DFT results

According to DFT-HSE06, alpha-TeO2 (P41212) (-1.2% uniaxial strain along [100]) has a calculated band gap of 4.2 eV. Experimentally, unstrained TeO2 (α, P41212) has an optical gap of 3.75 eV.